Simulation summary

At the r2SCAN level, Mn2FeBe3 (space group #194) shows a total magnetic moment per atom of 0.00 μB/atom. According to PBE, Si3H2 (space group Pmna) has a total magnetic moment per atom of 0.00 μB/atom. At the PBE level, K8Te7 (space group #187) shows a total magnetic moment per atom of 0.00 μB/atom. According to r2SCAN, Ba2CuOsO6 (space group #139) has a total magnetic moment per atom of 0.26 μB/atom. According to r2SCAN, Cs2MgSi4 (space group #23) has a total magnetic moment per atom of 0.00 μB/atom. At the r2SCAN level, PbMn3O6 (space group #146) shows a total magnetic moment per atom of 0.50 μB/atom. According to r2SCAN, NbReO6 (space group #11) has a total magnetic moment per atom of 0.00 μB/atom. At the PBE level, RhTeBr (space group #156) shows a total magnetic moment per atom of 0.00 μB/atom. According to r2SCAN, Fe5Se6 (space group #21) has a total magnetic moment per atom of 0.36 μB/atom. At the r2SCAN level, TiNiBe4 (space group Cmmm) shows a total magnetic moment per atom of 0.00 μB/atom. At the r2SCAN level, bunsenite (nickel monoxide) shows a total magnetic moment per atom of 0.00 μB/atom. At the r2SCAN level, Li4Ag2F11 (space group #38) shows a total magnetic moment per atom of 0.00 μB/atom.